Calculated properties

| formula | space group | theory | result |
|---|---|---|---|
| La₂Zn₂SbAsO₂ | P4mm | r2SCAN meta-GGA | electron mass (in the ab plane) 0.15 m_e; electron mass (along c) 1.6 m_e |
| NiAuSn | Pnma | r2SCAN meta-GGA | width of hyperbolic range 0.00 eV; mean interband ε2 from 800 to 2500 nm 35 |
| Sc₄Ni₃Pt₂ | C2/m | r2SCAN meta-GGA | resistivity times mean free path along worst axis 18.5 ×10⁻¹⁶ Ω m² |
| Ca₃Cd₂Tl | Cmmm | r2SCAN meta-GGA | mean Bader charge (Ca) 1.32 e; mean Bader charge (Cd) -1.24 e; mean Bader charge (Tl) -1.48 e |